Simulation summary

Crystal, Symmetry, Functional, Total-energy difference E − E_P3m1 [meV per atom]
CdHgSe₂, "P4̄m2, tetragonal", PBE+D3, -2.65